DFT results

Compound; Symmetry; Method; Remark; Calculated energy gap [eV]
orthorhombic Ti₄BN₂; Cmcm; r²SCAN; -; 0.00
trigonal NaK₂Cl₃; P-3m1; HSE; -; 6.52
monoclinic Na₃BN₂; P2₁/c; HSE; -; 2.89
tetragonal V₄Cs₂O₉; I-42d; r²SCAN; -; 1.64
CaSbO2I; Cmcm; r2SCANh; -; 3.64
trigonal Ca₂SrN₂; P-3m1; r2SCANh; -; 2.71
orthorhombic Sc₃Ge₂S; Immm; r²SCAN; -; 0.00
tetragonal MgNdAsO; P4/nmm; HSE; 4f levels left out; 1.86
rhombohedral In₂HgTe; R-3m; r2SCAN+rVV10; -; 0.00
rhombohedral Cr₃AlMn₂S₈; R-3m; HSE; -; 2.32
H-lanthanum orthoborate; P2₁/m; HSE; -; 6.23
Na3InCl6; P-31c; HSE; -; 5.38
K2LiInAs2; Cmce; HSE; -; 1.42
monoclinic TiAl₄O₈; C2/m; HSE; -; 4.17
hexagonal Fe₂BaH₆; P6/mmm; HSE; -; 0.00
monoclinic Y₃NTe₃; P2₁/c; HSE; -; 1.79